Computed values

At the ωB97X-D3(BJ) level, an intermediate in the gas-phase ligand-exchange reaction NbI5 + Al(C2H5)3 → Nb(C2H5)I4 + Al(C2H5)2I (singlet, with both the reactant and the product bonds) shows a r(Al–I) for the bond made in the reaction of 2.60 Å and a Mayer bond index of the Al-I bond that the reaction creates of 0.54.
According to ωB97X-D3(BJ), the TS of the ligand exchange MoO2I2(g) + Al(C2H5)3(g) → MoO2(C2H5)I(g) + Al(C2H5)2I(g) (on the singlet potential energy surface) has a d(Al–I) of the forming bond of 4.53 Å and a Mayer's bond order for the nascent aluminum-iodine bond of 0.00.
At the ωB97X-D3(BJ) level, the gas-phase protolysis Al(C2H5)2I + HI → Al(C2H5)I2 + C2H6 shows a newly formed Al–I bond distance in product 1 of 2.45 Å, a BO_Mayer(Al–I) of the new bond in product 1 of 1.23, a charge on Al in the first product from Hirshfeld population analysis of 0.43 e, a length of the new hydrogen–carbon bond in the second reaction product of 1.10 Å and a H–C Mayer bond order in the second product (new bond) of 0.98.
According to ωB97X-D3(BJ), the reactant-side complex (gas-phase ligand exchange, Hf(CH3)3I + Al(CH3)3 → Hf(CH3)4 + Al(CH3)2I) (multiplicity = 1) has a r(Al–I) for the bond made in the reaction of 4.70 Å and a Mayer bond index of the Al-I bond that the reaction creates of 0.00.